Simulation summary

* Cu3PSe4 [P-43m], As substituting for Se, 1 in 16: r²SCAN cell length a 5.470 Å, ⟨d<sub>NN</sub>⟩ (dopant site, 4-fold coordination) 2.324 Å, relative variation of the volume per atom -0.208 %